DFT results

## amorphous In-Ga-Zn oxide (In:Ga:Zn = 2:1:1), 18 Zn atoms, defect-free, quenched sample 3
r2SCAN meta-GGA results
remark: not checked against measurements; a learned potential made the glass
initial-state σ(ΔE_B) of Zn 1s across atoms: 0.24 eV
lowest Zn 1s binding energy relative to the mean over Zn atoms (initial state): -0.46 eV
maximum ΔE_B(Zn 1s) (initial-state, relative to the atoms' mean): 0.51 eV

## InGaZnO4 quenched into the amorphous state at 270 K ps⁻¹, 24 Zn atoms, defect-free, melt-quenched sample 4
r2SCAN meta-GGA results
remark: not checked against measurements; a learned potential made the glass
initial-state σ(ΔE_B) of Zn 1s across atoms: 0.27 eV
lowest Zn 1s binding energy relative to the mean over Zn atoms (initial state): -0.58 eV
maximum ΔE_B(Zn 1s) (initial-state, relative to the atoms' mean): 0.42 eV